DFT results

## VMoF₈ (vanadium molybdenum fluoride) [No. 2]
r2SCAN+U+rVV10 results
ΔEf: -2.84 eV/atom

## Cu₂Zr₂O₅ (copper zirconium oxide) [No. 2]
DFT (r2SCAN) results
ΔEf: -2.59 eV/atom

## Ba3Zn3N4 [Pmmn]
DFT (r2SCAN) results
ΔEf: -0.47 eV/atom

## Cu3VS3 [Imm2]
r2SCAN+rVV10 results
ΔEf: -0.48 eV/atom